{"compound": "O-deficient site (V_O) with added S close to the a-Al2O3/a-InGa3Zn2O8 interface", "system": "distance from interface 1 into the amorphous InGa3Zn2O8: 0.3 Å", "method": "HISS", "remark": "one site in one model; a metastable level in HSE06; includes a wider rearrangement of the stack; the same calculation in HSE06 missed its lab check", "(+1/0) charge transition level above the VBM of amorphous InGa3Zn2O8 [eV]": 1.54}